r2SCAN+rVV10 run on hydroxylated α-Al2O3(1-102), with 4.1 terminal OH and 4.1 bridging OH per nm², reaction O-H* + TiCl4 → O-TiCl3* + HCl (first ligand exchange), 1.22 nm² cell finished: highest occupied level of the slab (before the step, relative to vacuum) = -6.54 eV, lowest unoccupied level of the slab (before the step, relative to vacuum) = -1.35 eV
r2SCAN+rVV10 run on Si0.5Ge0.5(100)-(2×1), with one H on each dimer atom, etch step H(g) → H (on the site's neighbour Ge), with the surface's Ge-Ge parted (the first reaction of H• near the Ge-Ge back bond of (*Ge)(*Si)(*SiH)GeH), near the site: one Ge that starts bonded to Si at 2.38, Ge at 2.44, Ge at 2.44 and Ge at 2.46 Å, 1.22 nm² cell (remark: its k-points omit Γ, so the gap may be too wide; one random arrangement of the alloy) finished: highest occupied level of the slab (before the step, relative to vacuum) = -5.06 eV, lowest unoccupied level of the slab (before the step, relative to vacuum) = -3.38 eV
r2SCAN+rVV10 run on α-cristobalite SiO2(101) surface with 4.9 single silanol groups/nm², reaction B-O-H* + Ti(OMe)4 → B-O-Ti(OMe)3* + MeOH (next cycle's ligand exchange; following O-H* + BCl3 → O-BCl2* + HCl and then O-BCl2* + H2O → O-BCl(OH)* + HCl and then O-BCl(OH)* + H2O → O-B(OH)2* + HCl; the grafted B is bonded to one O of the surface), slab area 1.63 nm² per cell finished: highest occupied level of the slab (before the step, relative to vacuum) = -8.05 eV, lowest unoccupied level of the slab (before the step, relative to vacuum) = -1.42 eV, change in the cell's outward dipole (at the transition state, from the surface before the step) = 0.21 e Å
r2SCAN+rVV10 run on β-Si3N4(0001) with 6.0 NH2 and 6.0 NH per nm², reaction N-H* + SiH3(NEt2) → N-SiH3* + HNEt2 (first ligand exchange), 1.50 nm² cell finished: highest occupied level of the slab (after the step, with any gaseous product gone, relative to vacuum) = -4.54 eV, lowest unoccupied level of the slab (after the step, with any gaseous product gone, relative to vacuum) = -0.64 eV, change in the cell's outward dipole (after the step, with any gaseous product gone, from the surface before the step) = -0.24 e Å
r2SCAN+rVV10 run on (111) surface of germanium with every outermost atom terminated by a single chlorine atom, etch step F(g) → F (on the site's own Ge), with none of the surface's bonds parted (the first reaction of F• near the Ge-Ge back bond of (*Ge)3GeCl), supercell cross-section 1.25 nm² (remark: its k-points omit Γ, so the gap may be too wide) finished: highest occupied level of the slab (before the step, relative to vacuum) = -6.28 eV, lowest unoccupied level of the slab (before the step, relative to vacuum) = -4.91 eV